r²SCAN+rVV10 gives a free-standing (112) film of 8 cation layers cut from tetragonal (P42/nmc) HfO2 (indexed on a 3.6 × 3.6 × 5.2 Å cell, at +3% biaxial strain, bare) (remark: this method missed its lab check; it may have no barrier to the lower form; only metastable) a Δd_1,2/d_bulk (cation layers counted from the surface, average of both surfaces) of -23.7 %, a Δd_2,3/d_bulk (cation layers counted from the surface, average of both surfaces) of 9.0 %, a Δd_3,4/d_bulk (cation layers counted from the surface, average of both surfaces) of -2.8 % and a Δd_4,5/d_bulk (cation layers counted from the surface, average of both surfaces) of -0.1 %.